Q: What does HSE06 give for carbon replacing oxygen in monoclinic hafnium oxide (3-fold Hf-coordinated O site, mean distance 2.08 Å, total magnetic moment 0 μB for q = +6 and 1 μB for q = +5) (remark: it has rearranged away from the named sites; one charge is never the lowest (negative U); an unsure charge correction)?
A: The generalised configuration coordinate offset ΔQ between the +6 and +5 charge states is 3.32 amu^½ Å and the maximum displacement of any atom between the q = +6 and q = +5 geometries is 0.26 Å.